{"formula": "PtNi3GeSi3", "sg": "Pm", "xc": "SevenNet-l3i5 (machine-learned potential)", "mean atomic volume [A^3/atom]": 13.3}
{"formula": "cubic Fe₅Mo₃ intermetallic", "sg": "#229", "xc": "PW91", "magnetization M [Bohr magnetons per atom]": 1.16}
{"formula": "tetragonal hafnium titanium zirconium oxide (HfTiZr₂O₈)", "sg": "#121", "case": "[001] axis strained uniaxially by -1.5%", "xc": "PET-OMat-S (machine-learned potential)", "ΔE vs. the undeformed cell [meV per atom]": 2.040, "σ (uniaxial, tension positive) [GPa]": -4.009}
{"formula": "B4 MgSe", "experiment": "MgSe (zincblende, F-43m): band gap 4.0 eV", "xc": "PW91", "calculated direct band gap [eV]": 2.538}